First-principles data

CsSbP₂O₈ [P-3] was studied in PBE0, where its computed maximum bandgap in the neighbourhood of the Fermi energy equals 5.937 eV and its computed gap between the highest occupied and lowest unoccupied levels equals 5.937 eV.
LaIrGe₃ [I4mm] was studied in rev-vdW-DF2, where its electronic density of states near the Fermi level (within about 0.2 eV) equals 0.295 states/eV per atom.
Within LDA, a substitutional carbon impurity at the nitrogen site in AlBNP [P-6m2] (site fraction 1/12) (remark: doubtful: it includes the strain energy of another functional's geometry) is found to have an energy of substitution of 4.72 eV.
Within PBEsol, neutral interstitial hydrogen in hexagonal rhenium diboride (24-atom host supercell) is found to have an electronic density of states near the Fermi level (within about 0.4 eV) of 0.190 states/eV per atom.